Formula & Space group & Case & Functional & Remark & Result \\
\hline
SnMgSe$_2$ & Pmc2$_1$ & - & HSE06 & - & formation energy per atom -0.84 eV per atom \\
PtSSe & R3m & R3m order with 12% unlike pairs & r²SCAN-L & doubtful: it includes the strain energy of another functional's geometry & formation energy per atom -0.40 eV per atom \\
Fe2N & Pbcn & - & PET-OMat-S (machine-learned potential) & - & relative total energy (P$\bar{3}$1m phase taken as zero) -7.45 meV per atom \\
HfZr2NbS8 & C222 & - & WC & - & formation energy per atom -1.41 eV per atom \\
Pb4SnSeTe4 & I4/mmm & - & SevenNet-l3i5 (machine-learned potential) & - & cell volume per atom 34.0 Å³/atom \\
MoMnAs & P4/nmm & - & PET-OMat-S (machine-learned potential) & not the ground state & cell volume per atom 15.6 Å³/atom \\
CoCuAl & I4mm & - & MACE-MPA-0 (machine-learned potential) & - & cell volume per atom 11.8 Å³/atom \\
Eu$_2$AgAuAs$_2$ & P$\bar{6}$m2 & +3% uniaxial strain along [1-100], other dimensions held & PBEsol & - & net magnetization 2.33 Bohr magnetons per atom \\
Ta$_2$Ag$_2$C & R$\bar{3}$m & - & PBEsol & - & lowest optical phonon frequency at Γ (imaginary shown as negative) 67.32 1/cm \\
PtNi$_8$ & I4/mmm & spins ferromagnetic & r²SCAN+rVV10 & - & net magnetization 0.72 Bohr magnetons per atom \\
AgAlSe$_2$O$_8$ & C2/m & at 4 GPa & HSE06 & - & cell volume per atom 12.3 Å³/atom \\
cubic KMnCl$_3$ & - & -1% biaxial strain in the (111) plane & HISS & - & electron effective mass 0.35 mₑ \\
scotlandite (PbSO$_3$) & - & +1.2% shear strain between [010] and [100] & LAK & - & electron effective mass 0.69 mₑ \\
LiCuZnHfS4 & P222 & -2% uniaxial strain along [010] & r²SCAN & doubtful & m$_h$* (harmonic average over directions) 1.551 mₑ \\
NbW & I41/amd & - & HSE06 & - & DOS near E$_F$ (about ±0.4 eV) 0.605 states/eV per atom \\
CS$_2$ & P4$_2$/mnm & at 4 GPa & optB88-vdW & - & cell volume per atom 20.1 Å³/atom \\
C11b Cr$_2$Al & - & +1% uniaxial strain along [001] & r²SCAN & - & cell volume per atom 12.4 Å³/atom \\
PdAu2CuIn2 & P3m1 & - & r²SCAN & doubtful: it includes the strain energy of another functional's geometry & formation energy per atom -0.21 eV per atom \\
Sc$_4$AsSe$_4$ & C2/m & on the lattice of Sc4AsTe4 & r²SCAN & - & DOS near E$_F$ (about ±0.2 eV) 0.409 states/eV per atom; G$_{VRH}$ 27.91 GPa; Hill-averaged Young's modulus 61.34 GPa; Poisson's ratio (Voigt–Reuss–Hill average) 0.099; polycrystalline longitudinal sound velocity 3.977 km s⁻¹; transverse elastic wave velocity in the polycrystal 2.654 km s⁻¹ \\
C$_2$Cl$_3$N & Cmc2$_1$ & at 3 GPa & LDA & - & m$_h$* (harmonic average over directions) 1.746 mₑ \\
Sr$_2$CoAl & R3m & - & AM05 & doubtful: it includes the strain energy of another functional's geometry & formation energy per atom 0.05 eV per atom \\
LaCdPO & R-3m & - & PBEsol & - & cell volume per atom 19.7 Å³/atom \\
CrPd5Te & P4/mmm & at 8 GPa & HSE06 & - & net magnetization 0.00 Bohr magnetons per atom \\
Au$_2$ZnO$_4$ & I4$_1$/a & - & HSE06@PBE & - & computed energy gap 2.57 eV \\